Computed values

We ran r2SCAN meta-GGA on SrIr6Si4 [P-6m2] and found that its computed Eg is 0.00 eV.